First-principles data

Pd5In3 (Pbam) (r2SCAN structure, axes c < a < b) was studied in HSE06 hybrid DFT, where its mean Fermi velocity equals 6.74 ×10⁵ m/s.

Within HSE06 hybrid DFT, orthorhombic CaGa2Ni (Cmcm) (r2SCAN-optimized geometry with lattice parameters a < c < b) is found to have a mean Fermi velocity of 7.96 ×10⁵ m/s.

Within HSE06 hybrid DFT, hcp zinc metal (P63/mmc) (DFT-r2SCAN optimised crystal structure) is found to have a mean Fermi velocity of 17.7 ×10⁵ m/s.

Within r2SCAN meta-GGA, cubic BaPdSi (P213) (DFT-r2SCAN optimised crystal structure) is found to have a mean Fermi velocity of 4.73 ×10⁵ m/s.